Calculated properties

compound & symmetry & method & minimum first-shell distance around Pt [angstrom] & distance from Pt to its farthest first-shell neighbor [angstrom] \\
\hline
TaNbPt2Pd8 & C2/m & DFT-r2SCAN & 2.734 & 2.797 \\
Pt2InF8 & C2/m & DFT-r2SCAN & 1.934 & 2.018 \\